Calculated properties

With MACE-MPA-0 (machine-learned potential), we obtain for Pb$_2$HfTiO$_6$ in Pmm2 a lowest optical phonon at the zone centre (negative if imaginary) of -48.38 cm⁻¹.

With SevenNet-0 (machine-learned potential), we obtain for wurtzite InAs in P63mc (+2% biaxial strain in the (0001) plane) a lowest optical phonon at the zone centre (negative if imaginary) of 46.52 cm⁻¹.

With GGA-PBEsol, we obtain for In4PAs3 in P-43m a lowest optical phonon at the zone centre (negative if imaginary) of 50.41 cm⁻¹.

Calculations on Co4B3 in C2/c with PET-OMat-S (machine-learned potential) yield a lowest optical phonon at the zone centre (negative if imaginary) of 111.2 cm⁻¹.

Calculations on ZnSnF$_6$ in Pm with PBE+D3(BJ) yield a lowest optical phonon at the zone centre (negative if imaginary) of 49.47 cm⁻¹.

With PET-OMat-S (machine-learned potential), we obtain for ZrNbC$_2$ in P-6m2 a lowest optical phonon at the zone centre (negative if imaginary) of 107.9 cm⁻¹.

With GGA-PBEsol, we obtain for LiGaS$_2$ in P-3m1 (-3% biaxial strain in the (0001) plane) a lowest optical phonon at the zone centre (negative if imaginary) of 166.2 cm⁻¹, a mean electronic relative permittivity of 7.482 and a long-wavelength refractive index (mean over directions) of 2.735.

With GGA-PBEsol, we obtain for ordered Hf$_{0.75}$Ti$_{0.25}$O$_2$ in Cmmm (on the lattice of Hf3ZrO8) a lowest optical phonon at the zone centre (negative if imaginary) of -279.4 cm⁻¹.

With SevenNet-l3i5 (machine-learned potential), we obtain for ordered In$_{0.4}$Ga$_{0.6}$As in C2 a lowest optical phonon at the zone centre (negative if imaginary) of 67.94 cm⁻¹.

With MACE-MPA-0 (machine-learned potential), we obtain for SnSiC2 in P3m1 a lowest optical phonon at the zone centre (negative if imaginary) of 56.45 cm⁻¹.

Calculations on ordered In$_{0.5}$Ga$_{0.5}$S in P-3m1 (on the lattice of InGaSe2) with PBE+D3(BJ) yield a lowest optical phonon at the zone centre (negative if imaginary) of 14.50 cm⁻¹.

Calculations on GeSn$_2$N$_4$ in Pm with PET-OMat-S+D3(BJ) (machine-learned potential) yield a lowest optical phonon at the zone centre (negative if imaginary) of -157.3 cm⁻¹.

Calculations on Li$_4$SiO$_4$ in Cmcm with rigid-ion Morse (force field) yield a lowest optical phonon at the zone centre (negative if imaginary) of 91.71 cm⁻¹.

Calculations on PbMg$_2$Se$_3$ in P-3m1 with PET-OMat-S (machine-learned potential) yield a lowest optical phonon at the zone centre (negative if imaginary) of 55.42 cm⁻¹.

Calculations on Nb$_7$Mo in Pm-3 with PET-MAD-S 1.6 (machine-learned potential) yield a lowest optical phonon at the zone centre (negative if imaginary) of 110.1 cm⁻¹.

With GGA-PBE, we obtain for In$_2$AlSb$_2$As in P3m1 (+2.4% biaxial strain in the (0001) plane) a lowest optical phonon at the zone centre (negative if imaginary) of 33.35 cm⁻¹.

Calculations on hexagonal Rb3Sb in P63/mmc (-4.5% uniaxial strain along [1-100]) with GGA-PBEsol yield a lowest optical phonon at the zone centre (negative if imaginary) of 28.89 cm⁻¹.

With r²SCAN, we obtain for δ-WN in P-6m2 a lowest optical phonon at the zone centre (negative if imaginary) of 473.3 cm⁻¹.

Calculations on a 2D sheet of SnSSe with PET-OMAD-S (machine-learned potential) yield a lowest optical phonon at the zone centre (negative if imaginary) of 134.3 cm⁻¹.

Calculations on In$_2$GaN$_3$ in P-3m1 with LDA yield a lowest optical phonon at the zone centre (negative if imaginary) of 109.6 cm⁻¹.

With GGA-PBE, we obtain for La$_2$Au$_4$AgSn in R-3m a lowest optical phonon at the zone centre (negative if imaginary) of 40.27 cm⁻¹.

Calculations on ordered Hf$_{0.25}$Zr$_{0.75}$Se$_2$ in P-3m1 (+1.6% biaxial strain in the (0001) plane) with r²SCAN+rVV10 yield a lowest optical phonon at the zone centre (negative if imaginary) of 57.43 cm⁻¹.

Calculations on beta-MoSi2 in P6422 with GGA-PBE yield a lowest optical phonon at the zone centre (negative if imaginary) of 190.7 cm⁻¹.

Calculations on YSc$_3$InN$_5$ in R3m with PET-OMat-S (machine-learned potential) yield a lowest optical phonon at the zone centre (negative if imaginary) of 84.44 cm⁻¹.